| Crystal | Space group | System | Method | Remark | Result |
|---|---|---|---|---|---|
| ScSb₃STe₅ | R3m | - | r2SCAN+rVV10 | - | hole mass (harmonic mean over directions) 0.397 m_e |
| Hf-Hg compound Hf₅Hg | P4/mmm | - | WC | - | density of states within about 0.2 eV of the Fermi level 1.198 states/eV per atom |
| BiAsO4 | I41/a | - | GW (G₀W₀@PBE) | - | computed band gap 4.22 eV |
| HgMg₃STe₃ | C2 | at the lattice parameters of HgMn₃STe₃ | MACE-MPA-0 (machine-learned potential) | doubtful | highest zone-centre vibration of the computed cell 317.9 cm⁻¹ |